Crystal & Case & Theory & Remark & Result \\
\hline
a-SiO$_{2}$ slab with 4.1 surface OH per nm² & reaction OH* + MeSH → SMe* + H2O (MeSH = methanethiol), surface cell area 1.45 nm² & ωB97M-V//r2SCAN+rVV10 & r2SCAN+rVV10 missed its lab check on barriers; one patch of a glass that a learned potential made; the adsorbed and transition states count from slightly different forms of the surface; the reference surface relaxed to a lower form; the slab has a lower form & surface reaction barrier starting from the adsorbed state 2.00 eV \\
H-covered Si(001)-2×1, calculated in a cell of four dimers & reaction H* + H* → H2(g) (recombinative desorption) at the two atoms of one dimer (Si-H and Si-H), 1.18 nm² supercell & HSE06-D3(BJ)//r2SCAN+rVV10 with a ωB97M-V cluster correction & r2SCAN+rVV10 missed its lab check on barriers & ΔE‡ 2.86 eV; reverse barrier from the adsorbed products 0.64 eV \\